r²SCAN gives Sr2Au3Al6 (P-62m) a reflectance (λ = 450 nm) of 55 %, a reflectance (λ = 550 nm) of 50 %, a reflectance (λ = 633 nm) of 64 % and a reflectance (λ = 650 nm) of 66 %.